Calculated properties

With TASK, we obtain for N on O's site with added F near the interface of amorphous Al2O3 on amorphous InGaZnO4 (2.5 Å into the amorphous InGaZnO4 from interface 1) (remark: one site in one model; a metastable level in HSE06; includes a wider rearrangement of the stack; the same calculation in HSE06 missed its lab check) a thermodynamic transition level ε(+2/+1) relative to the valence band maximum of amorphous InGaZnO4 of 1.13 eV.